[DFT-HSE06] bixbyite In2O3 (Ia-3), defect pair of a C substitutional on O and an O vacancy, charge +1, spin 1/2, about C1 symmetry, nucleus: In with 1 C at 2.11 Å and 4 O at 2.11 to 2.26 Å, 2.11 Å from the atom with the most spin (remark: this charge is never the stable one; the isotropic part lacks core polarization): Fermi contact hyperfine parameter a of ¹¹⁵In = -323 MHz, axial hyperfine parameter b for indium-115 (with A∥ = a + 2b) = 4.73 MHz